Computed values

Q: What does r2SCAN + SOC give for LaInIrO6 [P-31c]?
A: The orbital moments (spins along [102], Ir) is -0.025 μB, the orbital moments (spins along [102], O) is 0.010 μB, the orbital moments (spins along [1 0 −0.15], Ir) is -0.013 μB and the orbital moments (spins along [1 0 −0.15], O) is 0.011 μB.

Task: estimate the r2SCAN + SOC result for tetragonal Fe3Ni4Al [I4/mmm].
Answer: orbital moments (spins along c, Al) -0.002 μB and orbital moments (spins along a, Al) -0.001 μB

Task: estimate the r2SCAN + SOC result for tetragonal TiMnCo2Ir2Ga2 [P-4m2].
Answer: orbital moments (spins along c, Mn) 0.047 μB, orbital moments (spins along c, Co) 0.014 μB, orbital moments (spins along c, Ir) -0.021 μB, orbital moments (spins along a, Ti) -0.010 μB and orbital moments (spins along a, Mn) 0.050 μB

Task: estimate the r2SCAN + SOC result for hexagonal Ta2Ni3Ge [P6_3/mmc].
Answer: orbital moments (spins along c, Ge) 0.003 μB and orbital moments (spins along a, Ge) 0.000 μB

Q: What does r2SCAN + SOC give for tetragonal Pd6PtCu2 [P4_2/mnm]?
A: The orbital moments (spins along c, Pt) is 0.169 μB, the orbital moments (spins along c, Cu) is 0.000 μB, the orbital moments (spins along [110], Pt) is 0.161 μB and the orbital moments (spins along [110], Cu) is 0.002 μB.

Task: estimate the r2SCAN + SOC result for tetragonal RbMnSb [P4/nmm].
Answer: orbital moments (spins along c, Mn) 0.033 μB and orbital moments (spins along a, Mn) 0.022 μB

Task: estimate the r2SCAN + SOC result for orthorhombic CaCoZn3 [Cmcm].
Answer: orbital moments (spins along b, Co) 0.075 μB

Task: estimate the r2SCAN + SOC result for tetragonal ZrNbMn [I4mm].
Answer: orbital moments (spins along c, Mn) 0.001 μB and orbital moments (spins along a, Mn) -0.005 μB

Task: estimate the r2SCAN + SOC result for tetragonal Ti3Mn2Rh [P4/mmm].
Answer: orbital moments (spins along c, Mn) 0.015 μB and orbital moments (spins along a, Mn) 0.015 μB

Q: What does r2SCAN + SOC give for rhombohedral HfMn2Co9 [R-3m]?
A: The orbital moments (spins along c, Hf) is -0.023 μB, the orbital moments (spins along c, Mn) is 0.016 μB, the orbital moments (spins along a, Hf) is -0.046 μB and the orbital moments (spins along a, Mn) is 0.014 μB.

Q: What does r2SCAN + SOC give for hexagonal Ta3CrB8 [P6/mmm]?
A: The orbital moments (spins along c, Cr) is 0.022 μB and the orbital moments (spins along a, Cr) is -0.008 μB.

Task: estimate the r2SCAN + SOC result for orthorhombic Mg2MnAl3 [Cmcm].
Answer: orbital moments (spins along c, Mn) 0.021 μB and orbital moments (spins along a, Mn) 0.019 μB

Q: What does r2SCAN + SOC give for monoclinic Hf2CoPd [C2/m]?
A: The orbital moments (spins along [0.65 0 1], Co) is 0.040 μB.

Q: What does r2SCAN + SOC give for tetragonal ScFe2B2 [I4/mmm]?
A: The orbital moments (spins along a, Sc) is -0.006 μB and the orbital moments (spins along a, Fe) is 0.035 μB.

Task: estimate the r2SCAN + SOC result for orthorhombic MnRhP2 [Pmc2_1].
Answer: orbital moments (spins along a, Mn) 0.023 μB and orbital moments (spins along b, Mn) 0.021 μB

Q: What does r2SCAN + SOC give for tetragonal ZrMnAu4 [P4/mmm]?
A: The orbital moments (spins along c, Zr) is 0.035 μB, the orbital moments (spins along c, Mn) is 0.006 μB, the orbital moments (spins along a, Zr) is -0.014 μB and the orbital moments (spins along a, Mn) is 0.008 μB.

Q: What does r2SCAN + SOC give for Sr2MnRh2 [Immm]?
A: The orbital moments (spins along c, Mn) is 0.032 μB and the orbital moments (spins along [−0.78 1 0], Mn) is 0.020 μB.

Task: estimate the r2SCAN + SOC result for Fe14IrZn [Cmmm].
Answer: orbital moments (spins along b, Ir) 0.063 μB and orbital moments (spins along c, Ir) 0.067 μB

Q: What does r2SCAN + SOC give for orthorhombic VAu2 [Immm]?
A: The orbital moments (spins along [1 −0.03 0.76], V) is 0.025 μB and the orbital moments (spins along [−0.03 1 0.01], V) is -0.018 μB.

Q: What does r2SCAN + SOC give for Ba3IrO6 [C2/m]?
A: The orbital moments (spins along [304], Ir) is -0.020 μB and the orbital moments (spins along b, Ir) is -0.026 μB.

Task: estimate the r2SCAN + SOC result for tetragonal Nb6MoFe [I4/mmm].
Answer: orbital moments (spins along [1 −1 0], Fe) 0.049 μB and orbital moments (spins along c, Fe) 0.049 μB

Task: estimate the r2SCAN + SOC result for orthorhombic Fe14CoAl [Cmmm].
Answer: orbital moments (spins along c, Al) -0.002 μB and orbital moments (spins along a, Al) -0.002 μB

Q: What does r2SCAN + SOC give for tetragonal TiMnIr2 [P4/mmm]?
A: The orbital moments (spins along b, Mn) is 0.059 μB and the orbital moments (spins along c, Ir) is 0.017 μB.

Q: What does r2SCAN + SOC give for tetragonal YFeSb2 [P4/nmm]?
A: The orbital moments (spins along c, Fe) is 0.092 μB and the orbital moments (spins along a, Fe) is 0.122 μB.

Q: What does r2SCAN + SOC give for cubic ZrCoRuSn [F-43m]?
A: The orbital moments (spins along c, Ru) is 0.012 μB and the orbital moments (spins along a, Ru) is 0.009 μB.

Q: What does r2SCAN + SOC give for MgCrO3 [P-1]?
A: The orbital moments (spins along [1 −0.79 −0.75], Cr) is -0.038 μB and the orbital moments (spins along [0.21 −0.76 1], Cr) is -0.035 μB.

Task: estimate the r2SCAN + SOC result for rhombohedral VMnRu4Si2 [R-3m].
Answer: orbital moments (spins along c, Mn) 0.028 μB and orbital moments (spins along a, Mn) 0.028 μB

Task: estimate the r2SCAN + SOC result for monoclinic MnNi4Ga [C2/m].
Answer: orbital moments (spins along [3 0 −1], Mn) 0.017 μB and orbital moments (spins along [0.55 0 1], Mn) 0.018 μB

Task: estimate the r2SCAN + SOC result for WCrAl [P3m1].
Answer: orbital moments (spins along c, W) 0.000 μB, orbital moments (spins along c, Cr) 0.001 μB and orbital moments (spins along a, W) -0.022 μB

Task: estimate the r2SCAN + SOC result for tetragonal Mn2Pt5Cu [I4/mmm].
Answer: orbital moments (spins along c, Mn) 0.026 μB and orbital moments (spins along a, Mn) 0.020 μB

Q: What does r2SCAN + SOC give for MnFe2Ir [I4/mmm]?
A: The orbital moments (spins along c, Fe) is 0.075 μB, the orbital moments (spins along a, Fe) is 0.084 μB and the orbital moments (spins along a, Ir) is 0.066 μB.

Q: What does r2SCAN + SOC give for trigonal VFeRu [P-3m1]?
A: The orbital moments (spins along c, V) is -0.018 μB, the orbital moments (spins along c, Ru) is 0.026 μB, the orbital moments (spins along a, V) is -0.012 μB and the orbital moments (spins along a, Ru) is 0.019 μB.